We ran r2SCAN+rVV10 on initially bare 4H-SiC(11-20), after adsorbing 14.9 Cl per nm² (1.07 nm² cell) (remark: a rebuilt layer, which a real surface needn't reach; from a provisional projection) and found that its ⟨ICOHP⟩ of intact Si–C back bonds before modification (lifted surface Si bearing 3 added Cl) is -9.28 eV and its mean ICOHP of unbroken Si–C backbonds after surface modification (lifted surface Si bound to 3 added Cl) is -8.18 eV.
We ran r2SCAN+rVV10 on diamond(100)-(2×1), with one H on each dimer atom, after replacing 11.9 H per nm² by Cl (periodic surface cell, 1.01 nm² in area) (remark: from a provisional projection) and found that its initial mean ICOHP of intact C–C backbonds, surface C later bonded to 1 added Cl is -10.07 eV and its mean ICOHP per intact C–C back bond in the modified surface, surface C carrying 1 added Cl is -9.92 eV.